DFT results

r2SCAN meta-GGA predicts that Zr₄AuC₂As (space group #187) has a field gradient Vzz (Au) of -23.0 ×10²¹ V/m², a field gradient's asymmetry (Au) of 0.00, a quadrupole coupling size (Au) of 304 MHz, a highest NQR line (Au) of 152 MHz and a field gradient Vzz (C) of 0.01 ×10²¹ V/m².
HSE06 hybrid DFT predicts that Sr at the La position adjacent to the O vacancy in rhombohedral LAO (remark: a level of Sr_La–v_O may be missing) has a binding energy (positive if they attract) (Fermi level at the valence band's top) of 0.08 eV, a binding energy (positive if they attract) (Fermi level at mid-gap) of 0.39 eV and a binding energy (positive if they attract) (Fermi level at the conduction band's bottom) of -0.08 eV.
HSE06 + spin-orbit coupling gives Cu₂HgGeSe₂S₂ (space group #42) a undoped Seebeck coefficient (600 K) of -480 μV/K and a undoped Seebeck coefficient (900 K) of -308 μV/K.
r2SCAN meta-GGA predicts that CrP (space group Pnma) has a Curie Weiss temperature of 414 K.